Computed values

1T-PtSe2 [P-3m1] was studied in LDA, where its minimum optical phonon frequency ω_min at the Γ point (imaginary modes negative) equals 165.3 1/cm. Within r2SCAN, BiP3Se2Te4 [Imm2] is found to have a maximum first-shell Se–neighbour separation r_max of 3.155 Å.